Relaxed structures from a DFT study of S on O's site in HfO2 (P21/c); at a 3-fold site of O

They can include metastable forms, forms that only their symmetry keeps from distorting, and reference structures, such as a clean host or a free molecule. Many lattices were held, and may come from another functional. Learned potentials proposed many of the starting structures, and made any amorphous part.

A supercell with the defect (32 Hf, 63 O and 1 S atoms, charge +2), relaxed in r2SCAN:
96
Lattice="1.7293 0 -10.4475 9.3624 0 5.2101 -5.1136 -10.3633 0.0068" pbc="T T T"
Hf 0.366 -2.415 -9.369
Hf -2.579 -10.255 -8.87
O -0.784 -6.124 -8.664
O 4.307 -0.928 -8.603
O 1.077 -9.001 -7.957
O 1.026 -3.856 -7.947
O 1.574 -6.495 -7.744
O 1.525 -1.343 -7.717
O -1.741 -9.458 -7.076
O 3.341 -4.268 -7.042
Hf 5.024 -5.327 -6.765
Hf 5.08 -0.211 -6.761
Hf -0.014 -5.424 -6.748
Hf 2.2 -7.975 -6.312
Hf 2.161 -2.805 -6.297
Hf 7.28 -2.798 -6.327
O -1.202 -6.926 -6.021
O 3.928 -6.893 -6.044
O 3.847 -1.65 -5.965
O 0.621 -9.104 -5.344
O 5.699 -9.054 -5.294
O 0.614 -3.937 -5.332
O 5.681 -3.898 -5.325
O 1.115 -6.442 -5.131
O 6.213 -6.405 -5.117
O 1.093 -1.26 -5.124
O 6.2 -1.255 -5.136
O 2.908 -8.608 -4.401
O 8.014 -3.475 -4.438
O 2.897 -3.416 -4.38
O -2.207 -8.649 -4.344
Hf -0.465 -7.568 -4.14
Hf 4.628 -7.562 -4.116
Hf -0.465 -2.393 -4.125
Hf 4.621 -2.354 -4.127
Hf -3.403 -10.208 -3.792
Hf 1.768 -10.15 -3.746
Hf 1.749 -4.979 -3.698
Hf 6.857 -4.958 -3.692
O 8.604 -0.851 -3.464
O -1.629 -6.031 -3.44
O 3.486 -6.018 -3.44
O 3.472 -0.757 -3.292
O 0.18 -9.06 -2.714
O 5.274 -9.043 -2.712
O 5.296 -3.858 -2.718
O 0.186 -3.832 -2.711
O 0.673 -6.535 -2.521
O 5.79 -6.536 -2.513
O 5.878 -1.398 -2.544
O 0.752 -1.292 -2.467
O 2.457 -9.539 -1.802
O 2.465 -4.384 -1.779
O 7.623 -4.359 -1.817
Hf -0.903 -5.395 -1.55
Hf 4.23 -5.39 -1.535
Hf 4.502 -0.285 -1.491
Hf 9.294 -0.218 -1.55
Hf 1.363 -7.972 -1.104
Hf 6.429 -7.985 -1.09
Hf 6.475 -2.864 -1.091
Hf 1.358 -2.829 -1.094
O -2.061 -6.984 -0.868
O 3.192 -1.866 -0.906
O 3.089 -6.938 -0.834
O 8.181 -1.766 -0.83
S -2.801 -9.898 -0.512
O -0.145 -9.104 -0.096
O 4.858 -9.126 -0.125
O -0.248 -3.946 -0.116
O 4.893 -3.945 -0.101
O 0.261 -6.427 0.086
O 5.374 -6.443 0.104
O 0.164 -1.323 0.131
O 5.449 -1.269 0.114
O -2.938 -8.707 0.712
O 2.107 -8.615 0.826
O 2.069 -3.426 0.803
O 7.192 -3.45 0.817
Hf -1.197 -7.501 1.09
Hf 3.797 -7.53 1.07
Hf 3.808 -2.381 1.075
Hf 6.007 -4.956 1.512
Hf 0.889 -4.926 1.501
Hf 0.949 -10.135 1.558
O 2.607 -6.009 1.772
O 7.81 -0.825 1.804
O 4.616 -8.984 2.52
O 4.426 -3.815 2.501
O 4.877 -6.434 2.691
O 4.934 -1.304 2.702
O 1.674 -9.483 3.438
O 6.725 -4.338 3.424
Hf 8.494 -0.223 3.732
Hf 5.421 -7.761 4.121
O 7.274 -1.727 4.376

A supercell with the defect (32 Hf, 63 O and 1 S atoms, charge +2), relaxed in HSE06:
96
Lattice="1.7293 0 -10.4475 9.3624 0 5.2101 -5.1136 -10.3633 0.0068" pbc="T T T"
Hf 0.361 -2.414 -9.372
Hf -2.578 -10.258 -8.866
O -0.787 -6.129 -8.65
O 4.301 -0.934 -8.594
O 1.091 -8.999 -7.963
O 1.036 -3.854 -7.955
O 1.563 -6.492 -7.737
O 1.519 -1.337 -7.711
O -1.734 -9.448 -7.086
O 3.349 -4.252 -7.058
Hf 5.016 -5.324 -6.766
Hf 5.075 -0.21 -6.76
Hf -0.017 -5.423 -6.748
Hf 2.205 -7.975 -6.311
Hf 2.166 -2.803 -6.297
Hf 7.282 -2.798 -6.329
O -1.21 -6.912 -6.007
O 3.918 -6.875 -6.026
O 3.84 -1.638 -5.952
O 0.632 -9.103 -5.351
O 5.708 -9.048 -5.298
O 0.626 -3.935 -5.341
O 5.69 -3.894 -5.333
O 1.105 -6.443 -5.125
O 6.206 -6.407 -5.11
O 1.084 -1.262 -5.116
O 6.19 -1.255 -5.13
O 8.023 -3.489 -4.457
O -2.198 -8.663 -4.359
O 2.921 -8.627 -4.42
O 2.909 -3.431 -4.399
Hf -0.469 -7.567 -4.141
Hf 4.625 -7.563 -4.116
Hf -0.47 -2.394 -4.127
Hf 4.619 -2.354 -4.129
Hf -3.401 -10.209 -3.796
Hf 1.771 -10.149 -3.746
Hf 1.754 -4.978 -3.699
Hf 6.863 -4.957 -3.692
O -1.64 -6.049 -3.423
O 3.474 -6.037 -3.421
O 8.593 -0.867 -3.446
O 3.464 -0.764 -3.279
O 0.188 -9.065 -2.719
O 5.282 -9.045 -2.716
O 5.306 -3.861 -2.725
O 0.196 -3.835 -2.72
O 0.662 -6.534 -2.514
O 5.782 -6.535 -2.506
O 5.868 -1.397 -2.537
O 0.744 -1.288 -2.461
O 2.47 -9.519 -1.821
O 2.476 -4.366 -1.799
O 7.634 -4.342 -1.835
Hf -0.907 -5.396 -1.552
Hf 9.289 -0.217 -1.551
Hf 4.227 -5.392 -1.536
Hf 4.498 -0.29 -1.488
Hf 1.365 -7.974 -1.103
Hf 6.434 -7.986 -1.089
Hf 6.479 -2.866 -1.091
Hf 1.365 -2.83 -1.096
O -2.071 -6.97 -0.851
O 3.186 -1.858 -0.889
O 3.075 -6.918 -0.814
O 8.17 -1.749 -0.812
S -2.806 -9.887 -0.504
O -0.138 -9.104 -0.103
O 4.869 -9.127 -0.131
O -0.235 -3.943 -0.125
O 4.906 -3.946 -0.107
O 0.249 -6.428 0.094
O 5.363 -6.447 0.112
O 0.155 -1.318 0.137
O 5.439 -1.27 0.119
O -2.931 -8.714 0.707
O 2.12 -8.635 0.807
O 7.205 -3.47 0.797
O 2.077 -3.44 0.788
Hf -1.202 -7.497 1.094
Hf 3.792 -7.528 1.07
Hf 3.802 -2.38 1.074
Hf 6.01 -4.956 1.512
Hf 0.891 -4.924 1.5
Hf 0.953 -10.133 1.559
O 2.595 -6.024 1.79
O 7.798 -0.844 1.823
O 4.635 -8.98 2.515
O 4.436 -3.815 2.493
O 4.865 -6.431 2.701
O 4.923 -1.301 2.708
O 1.688 -9.465 3.419
O 6.736 -4.32 3.405
Hf 8.491 -0.224 3.733
Hf 5.419 -7.755 4.125
O 7.263 -1.71 4.394

A supercell with the defect (32 Hf, 63 O and 1 S atoms, charge +2), relaxed in PBEsol:
96
Lattice="1.7293 0 -10.4475 9.3624 0 5.2101 -5.1136 -10.3633 0.0068" pbc="T T T"
Hf 0.368 -2.41 -9.368
Hf -2.58 -10.251 -8.871
O -0.781 -6.116 -8.666
O 4.303 -0.933 -8.596
O 1.077 -9.001 -7.954
O 1.029 -3.855 -7.945
O 1.576 -6.495 -7.744
O 1.523 -1.346 -7.721
O -1.74 -9.461 -7.074
O 3.347 -4.269 -7.045
Hf 5.03 -5.336 -6.765
Hf 5.082 -0.216 -6.758
Hf -0.011 -5.427 -6.749
Hf 2.198 -7.98 -6.312
Hf 2.161 -2.811 -6.299
Hf 7.278 -2.803 -6.327
O -1.203 -6.926 -6.024
O 3.927 -6.894 -6.042
O 3.846 -1.652 -5.964
O 0.623 -9.104 -5.342
O 5.702 -9.06 -5.295
O 0.615 -3.936 -5.332
O 5.684 -3.901 -5.323
O 1.115 -6.441 -5.132
O 6.214 -6.408 -5.12
O 1.093 -1.258 -5.128
O 6.199 -1.255 -5.137
O 2.912 -8.609 -4.403
O 8.016 -3.474 -4.44
O 2.901 -3.418 -4.386
O -2.205 -8.649 -4.349
Hf -0.464 -7.561 -4.142
Hf 4.631 -7.557 -4.117
Hf -0.462 -2.387 -4.126
Hf 4.623 -2.348 -4.127
Hf -3.403 -10.206 -3.791
Hf 1.766 -10.145 -3.746
Hf 1.747 -4.973 -3.699
Hf 6.856 -4.954 -3.694
O 8.602 -0.849 -3.463
O -1.631 -6.031 -3.44
O 3.483 -6.02 -3.437
O 3.475 -0.756 -3.294
O 0.18 -9.056 -2.714
O 5.275 -9.041 -2.711
O 5.297 -3.856 -2.718
O 0.184 -3.834 -2.71
O 0.672 -6.534 -2.522
O 5.791 -6.536 -2.515
O 5.879 -1.399 -2.544
O 0.747 -1.297 -2.475
O 2.459 -9.538 -1.804
O 2.471 -4.375 -1.785
O 7.625 -4.358 -1.82
Hf -0.902 -5.403 -1.55
Hf 4.234 -5.394 -1.535
Hf 4.504 -0.279 -1.492
Hf 9.297 -0.221 -1.55
Hf 1.362 -7.974 -1.104
Hf 6.428 -7.991 -1.091
Hf 6.473 -2.867 -1.093
Hf 1.348 -2.833 -1.095
O -2.057 -6.993 -0.87
O 3.169 -1.838 -0.903
O 3.087 -6.934 -0.83
O 8.179 -1.764 -0.828
S -2.793 -9.925 -0.48
O -0.145 -9.101 -0.094
O 4.857 -9.125 -0.123
O -0.248 -3.946 -0.115
O 4.889 -3.939 -0.103
O 0.262 -6.425 0.084
O 5.374 -6.439 0.101
O 0.166 -1.324 0.126
O 5.445 -1.269 0.113
O -2.947 -8.69 0.718
O 2.109 -8.615 0.824
O 2.074 -3.428 0.797
O 7.193 -3.45 0.814
Hf -1.197 -7.498 1.092
Hf 3.802 -7.526 1.071
Hf 3.809 -2.374 1.076
Hf 6.004 -4.951 1.512
Hf 0.89 -4.923 1.5
Hf 0.946 -10.129 1.557
O 2.607 -6.011 1.775
O 7.805 -0.825 1.805
O 4.622 -8.988 2.523
O 4.428 -3.814 2.5
O 4.88 -6.439 2.691
O 4.933 -1.305 2.701
O 1.677 -9.482 3.436
O 6.726 -4.339 3.423
Hf 8.496 -0.228 3.73
Hf 5.424 -7.776 4.125
O 7.273 -1.726 4.378

A supercell with the defect (32 Hf, 63 O and 1 S atoms, charge +2), relaxed in RPBE:
96
Lattice="1.7293 0 -10.4475 9.3624 0 5.2101 -5.1136 -10.3633 0.0068" pbc="T T T"
Hf 0.366 -2.418 -9.367
Hf -2.585 -10.254 -8.869
O -0.772 -6.106 -8.7
O 4.313 -0.917 -8.612
O 1.06 -9.002 -7.949
O 1.009 -3.858 -7.938
O 1.591 -6.501 -7.754
O 1.531 -1.355 -7.722
O -1.758 -9.479 -7.049
O 3.321 -4.303 -7.008
Hf -0.011 -5.427 -6.751
Hf 5.032 -5.334 -6.766
Hf 5.082 -0.213 -6.76
Hf 2.195 -7.977 -6.313
Hf 2.156 -2.809 -6.293
Hf 7.276 -2.8 -6.326
O -1.184 -6.957 -6.052
O 3.953 -6.933 -6.081
O 3.859 -1.676 -5.985
O 0.607 -9.107 -5.335
O 5.693 -9.066 -5.285
O 0.596 -3.942 -5.321
O 5.663 -3.906 -5.315
O 1.13 -6.437 -5.142
O 6.23 -6.406 -5.128
O 1.105 -1.251 -5.132
O 6.213 -1.253 -5.146
O 2.883 -8.569 -4.362
O 7.988 -3.441 -4.402
O -2.23 -8.613 -4.305
O 2.868 -3.381 -4.342
Hf -0.464 -7.565 -4.142
Hf 4.63 -7.559 -4.119
Hf -0.46 -2.389 -4.123
Hf 4.619 -2.354 -4.125
Hf -3.403 -10.204 -3.783
Hf 1.765 -10.15 -3.747
Hf 1.744 -4.978 -3.697
Hf 6.851 -4.96 -3.692
O -1.602 -5.987 -3.479
O 3.512 -5.975 -3.479
O 8.629 -0.811 -3.501
O 3.489 -0.734 -3.317
O 0.168 -9.048 -2.711
O 5.26 -9.038 -2.702
O 5.281 -3.853 -2.709
O 0.17 -3.825 -2.697
O 5.892 -1.401 -2.554
O 0.687 -6.537 -2.531
O 5.803 -6.541 -2.524
O 0.768 -1.296 -2.472
O 2.425 -9.584 -1.762
O 7.599 -4.395 -1.784
O 2.44 -4.418 -1.742
Hf -0.903 -5.397 -1.551
Hf 4.232 -5.388 -1.535
Hf 4.506 -0.274 -1.499
Hf 9.295 -0.218 -1.547
Hf 1.361 -7.97 -1.107
Hf 6.423 -7.984 -1.088
Hf 6.471 -2.863 -1.091
Hf 1.351 -2.828 -1.089
O -2.03 -7.034 -0.917
O 3.12 -6.982 -0.875
O 3.196 -1.87 -0.936
O 8.208 -1.805 -0.865
S -2.802 -9.929 -0.509
O -0.157 -9.107 -0.089
O 4.842 -9.127 -0.114
O -0.266 -3.951 -0.105
O 4.875 -3.943 -0.095
O 0.275 -6.423 0.074
O 5.387 -6.432 0.093
O 0.173 -1.327 0.125
O 5.462 -1.265 0.107
O -2.947 -8.702 0.719
O 2.052 -3.397 0.829
O 2.078 -8.573 0.864
O 7.163 -3.404 0.857
Hf -1.192 -7.507 1.082
Hf 3.802 -7.533 1.069
Hf 3.812 -2.376 1.074
Hf 6.004 -4.954 1.512
Hf 0.889 -4.927 1.501
Hf 0.947 -10.135 1.558
O 2.631 -5.977 1.736
O 7.839 -0.781 1.766
O 4.596 -8.99 2.532
O 4.411 -3.81 2.509
O 4.893 -6.444 2.676
O 4.948 -1.309 2.692
O 1.648 -9.522 3.475
O 6.696 -4.382 3.465
Hf 8.498 -0.222 3.732
Hf 5.434 -7.776 4.113
O 7.297 -1.766 4.337
